* InGaZnO4 (P2/m), Se dopant on an O site, Ga and Zn ordered in rows, charge +1, spin 1/2, on the O site with 2 Ga and 2 Zn at a mean 2.03 Å, about Cs symmetry, nucleus: O with 1 Ga at 1.86 Å and 2 Zn at 1.97 to 1.99 Å, 2.83 Å from the atom with the most spin, mean of 2 alike: r2SCAN on HSE06 geometries (remark: this charge is never the stable one; in a test radical the isotropic part was over 25% off the all-electron value) isotropic ¹⁷O hyperfine constant A_iso -38.2 MHz, electron–nuclear dipolar coupling constant T for ¹⁷O (A∥ = A_iso + 2T) -15.8 MHz
* adsorbate-free MgO(100), etch step *MgBr + HBr(g) → *MgBr-Br + H (on 1 O) (HBr splitting its H-Br bond; once the site has reacted with 1 HBr), 1.41 nm² cell: rev-vdW-DF2//r2SCAN+rVV10 (remark: not checked against measurements; a barrierless path may exist; a lower path may exist; the product isn't quite the equation's) energy barrier for the reverse reaction, starting from an intermediate 0.76 eV
* single-layer MoS2 with an amorphous HfO2 overlayer, O dangling bond (backed by two Hf) (charge +1; 1.8 Å into the amorphous HfO2 from the interface; nearest its centre are O at 0.0 Å, O at 1.5 Å and Hf at 2.2 Å) in a stack: PBEsol on HSE06+D3(BJ) geometries (remark: atoms' shifts narrowly missed their lab check; one small model of the interface) initial-state O 1s BE with the defect minus that without it, for one atom 3.2 Å from the defect center 0.16 eV, initial-state Hf 4f BE with the defect minus that without it, for one atom 3.3 Å from the defect center 0.20 eV, initial-state ΔBE(O 1s) due to the defect (avg. of 2 atoms, lower ΔBE of 2 site types 3.4 Å from defect center) 0.17 eV, defect-induced O 1s core-level binding energy shift (initial-state approximation, single atom at 3.4 Å from the defect centre, higher-valued of 2 groups there) 0.34 eV, initial-state S 2p BE with the defect minus that without it, for one atom 3.6 Å from the defect center 0.07 eV, initial-state O 1s BE with the defect minus that without it, for one atom 3.6 Å from the defect center 0.30 eV
* amorphous indium zinc oxide with an atomic In:Zn ratio of 1:3, Zn atom (neighbours O at 1.94, 1.96 and 1.97 Å; H at 1.74 Å; nearest metal Zn at 3.03 Å; 1.74 Å from the defect) at an O vacancy holding one H (charge +1; as H on metal; the missing O was bonded to 1 In and 3 Zn; nearest metals Zn at 1.9 Å, In at 2.1 Å, Zn at 2.3 Å, Zn at 2.8 Å and Zn at 3.2 Å): HSE06 on r2SCAN geometries (remark: such values missed their lab check; a learned potential made the glass) ⁶⁷Zn quadrupolar coupling constant C_Q 23.2 MHz, EFG asymmetry parameter η 0.53